Ta₂VRh₃Ni₆ (space group C2/m) by r²SCAN -> Poisson's ratio (Hill) 0.290, polycrystalline longitudinal sound velocity 5.886 km s⁻¹, polycrystalline transverse sound velocity 3.198 km s⁻¹, elastic Debye temperature θ_D 457.2 K
Zr₂MoGe₂ (space group P4/mbm) by r²SCAN -> Poisson's ratio (Hill) 0.303
NbIr₃ (space group R3̄m) by PBEsol -> Poisson's ratio (Hill) 0.230, polycrystalline longitudinal sound velocity 5.846 km s⁻¹, polycrystalline transverse sound velocity 3.461 km s⁻¹, elastic Debye temperature θ_D 466.7 K
Be2C (space group Fm-3m) by r²SCAN -> Poisson's ratio (Hill) 0.078, polycrystalline longitudinal sound velocity 14.65 km s⁻¹, polycrystalline transverse sound velocity 9.908 km s⁻¹, elastic Debye temperature θ_D 1705 K [experimental value: Poisson's ratio = 0.1 (ceramic, 298 K, hot pressed, 92% dense, 90-96% pure)]
ScAg₅ (space group F4̄3m) by PET-MAD-S 1.6 (machine-learned potential) -> Poisson's ratio (Hill) 0.353, polycrystalline longitudinal sound velocity 3.669 km s⁻¹, polycrystalline transverse sound velocity 1.747 km s⁻¹, elastic Debye temperature θ_D 220.1 K
Cs₂TaBr₆ (space group Fm3̄m) by PBEsol -> Poisson's ratio (Hill) 0.262, polycrystalline longitudinal sound velocity 2.021 km s⁻¹, polycrystalline transverse sound velocity 1.147 km s⁻¹, elastic Debye temperature θ_D 117.8 K
RuCd6 (space group Fm-3m) by PET-OMat-S (machine-learned potential) -> Poisson's ratio (Hill) 0.318, polycrystalline longitudinal sound velocity 3.689 km s⁻¹, polycrystalline transverse sound velocity 1.907 km s⁻¹, elastic Debye temperature θ_D 229.4 K
CoCu2Al (space group C2/m) by PBEsol -> Poisson's ratio (Hill) 0.372, polycrystalline longitudinal sound velocity 5.447 km s⁻¹, polycrystalline transverse sound velocity 2.461 km s⁻¹, elastic Debye temperature θ_D 365.3 K
Nb₆IrAu (space group Pm3̄) by PET-OMat-S (machine-learned potential) -> Poisson's ratio (Hill) 0.340, polycrystalline longitudinal sound velocity 5.063 km s⁻¹, polycrystalline transverse sound velocity 2.494 km s⁻¹, elastic Debye temperature θ_D 319.9 K
Li₂CdCoN₂ (space group Cm) by r²SCAN -> Poisson's ratio (Hill) 0.307, polycrystalline longitudinal sound velocity 4.693 km s⁻¹, polycrystalline transverse sound velocity 2.478 km s⁻¹, elastic Debye temperature θ_D 368.2 K
Co₅GaBC (space group Imm2) by PBEsol -> Poisson's ratio (Hill) 0.317, polycrystalline longitudinal sound velocity 6.682 km s⁻¹, polycrystalline transverse sound velocity 3.457 km s⁻¹, elastic Debye temperature θ_D 545.4 K
Fe10CoPd (space group C2/m) by PBEsol -> Poisson's ratio (Hill) 0.295, polycrystalline longitudinal sound velocity 5.947 km s⁻¹, polycrystalline transverse sound velocity 3.209 km s⁻¹, elastic Debye temperature θ_D 472.6 K
La₂Co₃RhPt₆ (space group C2/m) by r²SCAN (remark: not the ground state) -> Poisson's ratio (Hill) 0.350, polycrystalline longitudinal sound velocity 4.186 km s⁻¹, polycrystalline transverse sound velocity 2.011 km s⁻¹, elastic Debye temperature θ_D 258.4 K
CoRuCu₁₀ (space group Cm) by r²SCAN -> Poisson's ratio (Hill) 0.359, polycrystalline longitudinal sound velocity 5.064 km s⁻¹, polycrystalline transverse sound velocity 2.374 km s⁻¹, elastic Debye temperature θ_D 350.4 K
TiNbAu₈ (space group P4/m) by r²SCAN -> Poisson's ratio (Hill) 0.384, polycrystalline longitudinal sound velocity 3.624 km s⁻¹, polycrystalline transverse sound velocity 1.573 km s⁻¹, elastic Debye temperature θ_D 204.8 K
Hf₃Pb (space group Pm3̄m) by BEEF-vdW -> Poisson's ratio (Hill) 0.319, polycrystalline longitudinal sound velocity 3.445 km s⁻¹, polycrystalline transverse sound velocity 1.776 km s⁻¹, elastic Debye temperature θ_D 209.6 K